Computed values

The band of the rock of CH3 bonded to N (mixed with the antisymmetric deformation of CH3 bonded to N; the highest in wavenumber of 3 such; 2 modes per cell) at the reacting site after the step O-H* + HfCp(NMe2)3 → O-Hf(C5H5)(NMe2)2* + HNMe2 on α-cristobalite SiO2(101) with 4.9 single silanols per nm² (1.6 nm² cell) was studied in rev-vdW-DF2 (remark: not checked against measurements; the product may have lower forms), where its IR intensity per cell with the field normal to the surface equals 3.0 km/mol.
Within r²SCAN + a Boltzmann size-effect model, osmium (P63/mmc, #194) (J ⟂ [-12-10] within the (10-11) surface plane, single crystal, Fuchs-Sondheimer-type diffuse surfaces with p = 0) (remark: not checked against measurements) is found to have an electrical resistivity at T = 295 K for a square cross-section interconnect line with 5 nm width of 15.7 μΩ cm, an electrical resistivity at T = 295 K for a square cross-section interconnect line with 10 nm width of 10.9 μΩ cm and an electrical resistivity at T = 295 K for a square cross-section interconnect line with 20 nm width of 8.50 μΩ cm.
Within r2SCAN, Hf0.25Zr0.75O2 in the polar orthorhombic phase (space group Pca2_1, No. 29) with uncompensated V_O on 1.56% of O sites (σ = 0, Zr24Hf8O63 SQS (one configuration), monodomain, direction 1 = longest axis, direction 3 = +P defined from the fluorite structure) (remark: not checked against measurements) is found to have an elastic constant C11 of 363 GPa, an elastic constant C22 of 387 GPa, an elastic constant C33 of 371 GPa, an elastic constant C23 of 124 GPa, an elastic constant C13 of 105 GPa and an elastic constant C12 of 141 GPa.
Within HSE06, Te(Si) in diamond cubic silicon (Fd-3m, #227) (charge-state-specific ground-state geometry) is found to have a ΔE_form at ε_vol = -1.5% (hydrostatic), q = +2, EF at VBM of 126 meV, a ΔE_form at ε_vol = +1.5% (hydrostatic), q = +2, EF at VBM of -122 meV, an E_form(ε_biax = -2%) − E_form(ε_biax = 0), (001) plane, q = +2, EF = EV of 395 meV, an E_form(ε_biax = +2%) − E_form(ε_biax = 0), (001) plane, q = +2, EF = EV of 125 meV, a change in defect formation energy at -1% strain under uniaxial stress along [110], charge state +2, Fermi level at the VBM of 195 meV and a change in defect formation energy at +1% strain under uniaxial stress along [110], charge state +2, Fermi level at the VBM of 30 meV.
A surface N atom (bonded to 3 Al, and to Al of the adsorbate; 1.7 Å below the adsorbate-free surface's top heavy atom) beside the adsorbed product of the step N-AlMeCl* + NH3 → N-AlCl(NH2)* + CH4 (earlier: AlMe2Cl monomer binds at N-H and loses Me as CH4) on (10-10) surface of AlN with one NH2 group bound to each outermost aluminum atom and one hydrogen atom to each outermost nitrogen atom (surface coverage 1.08 nm⁻²) was studied in r²SCAN+rVV10 (remark: the product may have lower forms), where its smallest bond length d(N–Al) equals 1.89 Å, its d_max(N–Al) equals 1.91 Å and its N–Al(ads) bond length equals 1.89 Å.
the reaction TiCl4(g) + 2 SiCl4(g) + 6 H2(g) → TiSi2(s) + 12 HCl(g) was studied in ωB97M(2) with measured sublimation enthalpies and rev-vdW-DF2's formation energy of the solid (remark: the same calculation in ωB97M-V missed its lab check), where its ΔH_rxn(298 K) equals 8.31 eV.
Within r²SCAN+rVV10, a (100) slab in vacuum with 8 cation layers cleaved from bulk α-PbO2-type GeO2 (space group Pbcn) (indices based on a 4.3 × 5.3 × 4.8 Å unit cell, bare surfaces) (remark: not checked against measurements) is found to have an average cation Bader charge in cation layer 1 from the surface (averaged over both surfaces) of 2.46 e, an average cation Bader charge in cation layer 2 from the surface (averaged over both surfaces) of 2.58 e, an average cation Bader charge in cation layer 3 from the surface (averaged over both surfaces) of 2.58 e and an average cation Bader charge in cation layer 4 from the surface (averaged over both surfaces) of 2.59 e.
A Ga atom (bonded to 4 O; 1.96 Å from the defect) at an O vacancy (charge +2; the missing O was bonded to 2 In, 1 Ga and 1 Zn; nearest metals Ga at 2.0 Å, Zn at 2.0 Å, In at 2.2 Å, In at 2.7 Å and In at 2.8 Å) in amorphous InGaZnO4 of low density (5.53 g/cm³) was studied in r2SCAN (remark: such values missed their lab check; a learned potential made the glass), where its ⁷¹Ga C_Q equals 5.5 MHz and its quadrupolar asymmetry equals 0.28.
SiH(NMe2)3 adsorbed on hydroxylated wurtzite ZnO(10-10), with 3.0 terminal OH, 3.0 bridging OH and 3.0 H2O per nm² (coverage 0.75 per nm², intact) was studied in r²SCAN+rVV10 (remark: not checked against measurements), where its adsorption energy E_ads (negative = exothermic) equals -0.86 eV.
Within RPBE//rev-vdW-DF2, CH3NC(CH3)NC on Ir(111) (remark: the same calculation in rev-vdW-DF2 missed its lab check) is found to have a ΔEf (vs. CH4(g), NH3(g), H2(g)) of 5.77 eV.
gaseous Si(NMe2)3(OMe) (name: tris(dimethylamino)(methoxy)silane) was studied in ωB97M-V//ωB97X-D3(BJ), where its N 2p contribution to the orbital from which the electron is removed in vertical ionisation equals 74 %, its H 1s contribution to the orbital from which the electron is removed in vertical ionisation equals 18 % and its RMS radius of the vertically ionized orbital equals 2.2 Å.
Within r²SCAN-D4//ωB97X-D3(BJ), the gas-phase ion-pair formation e⁻ + C2H5F → CH2F⁺ + CH3⁻ + e⁻ (parent molecule: fluoroethane) (remark: not checked against measurements) is found to have a thermochemical reaction threshold ΔE(0 K) of 12.96 eV.
the gas-phase dissociation InMe(dmp) → InMe + dmp (dmp: 3-dimethylaminopropyl) was studied in B2GP-PLYP-D3(BJ)//ωB97X-D3(BJ) (remark: not checked against measurements), where its bond dissociation energy at 0 K equals 1.52 eV.
Tc(Si) in zinc-blende SiGe (atomically ordered alloy, net magnetization 2 μB/cell (q = +1), 1 μB/cell (q = 0)) was studied in DD-r²SCAN, where its ΔQ (+1/0) equals 0.95 amu^½ Å and its largest atomic displacement between the +1 and 0 charge states equals 0.04 Å.
the addition of H⁺ and H2NSO3⁻ to [Hf(OH)4(H2O)2](aq) with loss of H2O to produce [Hf(H2NSO3)(OH)3(H2O)2](aq) (ligand, in any protonation state: sulfamate) was studied in r²SCAN-D4/SMD//B3LYP-D4 with 12 explicit outer waters (remark: not checked against measurements, and ωB97M-V/SMD's mean absolute error on binding constants is 1.8 log units), where its log K at 25 °C equals 2.2.
Within ωB97M-V/SMD//B3LYP-D4, the first transition state in the aqueous cleavage of the Si-Si bond of Si(AsH2)(SiH3)(OH)-SiH3 (a cluster model of silicon with arsenic) by F⁻ (3 further explicit waters, etchant at 1 mol/L, associative path; at this point: Si-F forms) is found to have a Wiberg bond index of the Si–Si bond to the leaving group of 0.94, an IAO net charge q(Si) of the central atom of 0.76 e, an IAO partial charge of the leaving silicon atom of 0.34 e and a Wiberg index for the partially formed Si-F bond of 0.20.